First-principles data

Formula & System & Theory & Remark & log10(R_Cu(111)/R_SiOCH) for uptake at 250 °C & log10(R_Cu(111)/R_SiOCH) for uptake at 350 °C \\
\hline
bare Cu(111) surface versus a methylated amorphous SiO₂ surface used to model SiOCH, with 2.8 Si-CH₃ and 1.4 OH per nm² & initial uptake of bis(ethylcyclopentadienyl)ruthenium after the inhibitor acetylacetone (enol) (100 Pa; a full layer wherever it stays), under 10 Pa of precursor & transition-state theory on r2SCAN+rVV10 (no better than guessing on published processes) & this method missed its lab check on sticking probabilities; first steps on ideal surfaces, not a film's selectivity; one patch of a glass that a learned potential made; the slab may have a lower form; this approach missed its lab check on selectivity; uptake on Cu(111) may be too high; uptake on SiOCH may be too high & 5.7 & 4.1 \\